Relaxed structures from a DFT study of one impact of a neutral 25 eV Ar atom on Si(111), with one H on each top Si atom, after 7.8 exchanges per nm² of H for Br; incident along the normal, aimed at a point 0.1 Å from the highest Si atom, on a line that passes 0.10 Å from Br 2.2 Å above the top and 0.10 Å from Si at the top

They can include metastable forms, forms that only their symmetry keeps from distorting, and reference structures, such as a clean host or a free molecule. Many lattices were held, and may come from another functional. Learned potentials proposed many of the starting structures, and made any amorphous part.

A slab (9 Br, 9 H and 72 Si atoms), relaxed in r2SCAN with the first 27 atoms held:
90
Lattice="-5.7655 9.9861 0 -5.7655 -9.9861 0 0 0 27.9" pbc="T T F"
H -5.766 -5.548 2
H -7.687 -2.219 2
H -3.844 -2.219 2
H -9.609 1.11 2
H -5.766 1.11 2
H -1.922 1.11 2
H -7.687 4.438 2
H -3.844 4.438 2
H -5.766 7.767 2
Si -5.766 -5.548 3.496
Si -7.687 -2.219 3.496
Si -3.844 -2.219 3.496
Si -9.609 1.11 3.496
Si -5.766 1.11 3.496
Si -1.922 1.11 3.496
Si -7.687 4.438 3.496
Si -3.844 4.438 3.496
Si -5.766 7.767 3.496
Si -3.844 -6.657 4.28
Si -5.766 -3.329 4.28
Si -1.922 -3.329 4.28
Si -7.687 0 4.28
Si -3.844 0 4.28
Si 0 0 4.28
Si -5.766 3.329 4.28
Si -1.922 3.329 4.28
Si -3.844 6.657 4.28
Si -3.844 -6.656 6.629
Si -5.766 -3.327 6.629
Si -1.922 -3.327 6.629
Si -7.687 0.002 6.629
Si -3.844 0.002 6.629
Si 0 0.002 6.63
Si -5.766 3.331 6.629
Si -1.922 3.331 6.629
Si -3.844 6.659 6.629
Si -5.766 -7.768 7.414
Si -7.688 -4.439 7.414
Si -3.844 -4.439 7.414
Si -9.61 -1.11 7.414
Si -5.766 -1.11 7.414
Si -1.922 -1.11 7.414
Si -7.688 2.218 7.414
Si -3.844 2.218 7.414
Si -5.766 5.547 7.414
Si -5.766 -7.765 9.765
Si -7.688 -4.436 9.765
Si -3.844 -4.437 9.765
Si -9.609 -1.108 9.765
Si -5.766 -1.108 9.765
Si -1.922 -1.108 9.765
Si -7.687 2.221 9.765
Si -3.844 2.221 9.765
Si -5.766 5.549 9.765
Si -5.766 -5.549 10.55
Si -7.688 -2.22 10.55
Si -3.844 -2.22 10.55
Si -9.61 1.109 10.55
Si -5.766 1.109 10.549
Si -1.923 1.109 10.55
Si -7.688 4.438 10.549
Si -3.844 4.438 10.549
Si -5.766 7.766 10.55
Si -5.766 -5.547 12.906
Si -7.688 -2.218 12.906
Si -3.844 -2.218 12.906
Si -9.61 1.111 12.906
Si -5.766 1.11 12.905
Si -1.922 1.111 12.906
Si -7.688 4.439 12.906
Si -3.844 4.439 12.906
Si -5.766 7.768 12.906
Si -3.845 -6.659 13.673
Si -5.767 -3.33 13.673
Si -1.923 -3.33 13.673
Si -7.688 -0.002 13.673
Si -3.845 -0.001 13.673
Si -0.001 -0.002 13.673
Si -5.767 3.327 13.673
Si -1.923 3.327 13.673
Si -3.845 6.656 13.673
Br -5.766 -9.984 15.899
Br -3.844 -6.656 15.899
Br -5.766 -3.326 15.899
Br -1.921 -3.326 15.899
Br -7.688 0.002 15.899
Br -3.844 0.002 15.899
Br -5.766 3.331 15.899
Br -1.922 3.33 15.899
Br -3.845 6.66 15.899

A slab after an impact (9 Br, 9 H and 72 Si atoms), relaxed in r2SCAN with the first 27 atoms held:
90
Lattice="-5.7655 9.9861 0 -5.7655 -9.9861 0 0 0 27.9" pbc="T T F"
H -5.766 -5.548 2
H -7.687 -2.219 2
H -3.844 -2.219 2
H -9.609 1.11 2
H -5.766 1.11 2
H -1.922 1.11 2
H -7.687 4.438 2
H -3.844 4.438 2
H -5.766 7.767 2
Si -5.766 -5.548 3.496
Si -7.687 -2.219 3.496
Si -3.844 -2.219 3.496
Si -9.609 1.11 3.496
Si -5.766 1.11 3.496
Si -1.922 1.11 3.496
Si -7.687 4.438 3.496
Si -3.844 4.438 3.496
Si -5.766 7.767 3.496
Si -3.844 -6.657 4.28
Si -5.766 -3.329 4.28
Si -1.922 -3.329 4.28
Si -7.687 0 4.28
Si -3.844 0 4.28
Si 0 0 4.28
Si -5.766 3.329 4.28
Si -1.922 3.329 4.28
Si -3.844 6.657 4.28
Si -9.583 -3.339 6.629
Si -5.773 -3.328 6.636
Si -7.681 -0.026 6.632
Si -3.843 -0.003 6.635
Si -9.608 3.319 6.636
Si -5.75 3.334 6.632
Si -1.94 3.34 6.632
Si -7.665 6.659 6.637
Si -5.767 9.957 6.636
Si -5.809 -7.797 7.42
Si -3.838 -4.411 7.445
Si -9.604 -1.127 7.433
Si -5.759 -1.119 7.434
Si -1.931 -1.118 7.441
Si -7.657 2.186 7.426
Si -3.845 2.206 7.441
Si -5.736 5.55 7.413
Si -7.67 -4.449 7.463
Si -3.885 -6.636 9.168
Si -5.879 -7.833 9.827
Si -7.634 -4.482 9.831
Si -9.605 -1.152 9.79
Si -5.795 -1.141 9.789
Si -1.92 -1.141 9.799
Si -7.629 2.165 9.827
Si -3.866 2.214 9.797
Si -5.72 5.545 9.754
Si -3.829 -4.369 9.866
Si -7.693 -2.261 10.621
Si -5.73 1.033 10.646
Si -9.646 1.055 10.64
Si -3.82 4.42 10.615
Si -7.6 4.455 10.649
Si -5.762 7.742 10.603
Si -3.867 -2.142 10.662
Si -2.023 1.034 10.67
Si -5.735 -5.599 10.824
Si -9.856 1.526 12.949
Si -7.902 4.246 12.944
Si -3.872 -2.308 13.003
Si -7.678 -2.222 12.978
Si -2.033 1.036 13.024
Si -5.827 1.105 12.991
Si -3.811 4.402 12.976
Si -5.775 7.735 12.959
Si -5.385 -6.056 13.341
Si -5.83 3.366 13.626
Si -7.689 6.515 13.63
Si -5.727 -3.57 13.725
Si -0.024 0.008 13.667
Si -7.878 0.166 13.68
Si -3.838 6.635 13.698
Si -3.956 -0.087 13.776
Si -1.902 3.264 13.78
Br -4.433 -6.492 15.473
Br -1.985 -3.429 15.863
Br -5.865 -3.277 15.935
Br -0.084 -0.051 15.899
Br -7.854 0.106 15.908
Br -5.927 3.328 15.86
Br -3.884 6.65 15.925
Br -3.957 -0.066 15.997
Br -2.2 3.237 15.993
